Simulation summary

| Compound | Space group | Functional | Remark | top zone-centre optical mode [cm⁻¹] |
|---|---|---|---|---|
| YPt2Li | I4/mmm, no. 139 | PBEsol | without LO-TO splitting | 389 |
| Ca3Ta2O8 | R-3m, no. 166 | r2SCAN | without LO-TO splitting | 923 |